First-principles data

* cubic NiFeSb [#216]: PET-OMat-S (machine-learned potential) (remark: not the ground state) aggregate compressional wave velocity VP 4.394 km s⁻¹, polycrystalline transverse sound velocity 1.887 km s⁻¹, Debye temperature from elastic constants 247.7 K
* trigonal Zn4SSe2Te [#156]: PBE+D3(BJ) hole effective mass (harmonic mean over directions) 0.269 m0
* trigonal In2NP [#156], (10-10) in-plane biaxial strain of -0.8%: PET-OMat-S (machine-learned potential) elastic strain energy 1.239 meV atom⁻¹, ⟨σ∥⟩ (tension positive) -1.156 GPa
* ZrTiN2 [C2/m], -3% uniaxial strain along [001]: vdW-DF-cx density of states within about 0.4 eV of the Fermi energy 0.383 states/eV per atom
* rhombohedral TiMoC2 [#166]: PBE density of states within about 0.2 eV of the Fermi energy 0.338 states/eV per atom, Fermi-surface average of vF 5.211 10⁵ m/s
* Pt3PdSi4 [Pm], -0.75% uniaxial strain along [100]: PET-OMAD-S (machine-learned potential) volume 14.8 Å³ per atom
* orthorhombic ordered Hf0.5Zr0.5Si [#25], using the HfTiSi2 cell parameters: AM05 density of states within about 0.4 eV of the Fermi energy 0.359 states/eV per atom
* orthorhombic GaAlBN3 [#63]: rev-vdW-DF2 volume 10.1 Å³ per atom
* monoclinic ordered InP0.75As0.25 [#8]: HSE06 calculated bandgap 0.90 eV
* SnSb2Te4, isolated sheet, biaxially strained in plane by +3%: LDA ionization potential 5.13 eV
* monoclinic Sc3Zn2CdGa3O12 [#8], -3% strain along the [010] axis, no transverse cell relaxation: PET-OMAD-S (machine-learned potential) elastic strain energy 8.328 meV atom⁻¹, uniaxial stress (+ tensile, − compressive) -7.897 GPa
* rhombohedral In4GaAl2P7 [#160], pressurized to 0.5 GPa: PBEsol hole effective mass (harmonic mean over directions) 0.227 m0
* trigonal LaBiSc2O6 [#164]: PBEsol calculated bandgap 1.40 eV
* defect chalcopyrite cadmium indium selenide: PET-MAD-S 1.6 (machine-learned potential) enthalpy of formation -0.74 eV per atom
* GeSb2Te4 [R3m]: r2SCAN+rVV10 calculated bandgap 0.27 eV
* GaSc3N4 [Pmm2], at 8 GPa: SevenNet-l3i5 (machine-learned potential) volume 12.4 Å³ per atom
* monoclinic Pt3PdGeSi3 [#6], (010) in-plane biaxial strain of +3%: r²SCAN density of states within about 0.2 eV of the Fermi energy 0.263 states/eV per atom
* monoclinic Cu2CdSnO4 [#12]: PBE+D3 calculated bandgap 0.00 eV
* monoclinic Ta2Nb4O15 [#8]: r²SCAN enthalpy of formation -2.95 eV per atom
* rhombohedral Li4Tl2CS [#166]: PBE enthalpy of formation -0.01 eV per atom
* Sr2NbRuO6 [C2/m]: PBEsol mean distance d_avg of the 6 nearest atoms from the Nb site 1.977 Å
* trigonal Mn3PtNi2Sb3 [#156]: PBEsol density of states within about 0.2 eV of the Fermi energy 0.247 states/eV per atom, spin polarization around the Fermi energy 91.80 %, highest spin moment of any atom 3.697 μ_B
* monoclinic MgScGaSnN4 [#6], (100) in-plane biaxial strain of +3.6%: PBEsol (remark: doubtful) static dielectric constant ε0 13.4
* orthorhombic Pt3Zn3AlSn [#38]: LDA (remark: doubtful: it includes the strain energy of another functional's geometry) enthalpy of formation -0.37 eV per atom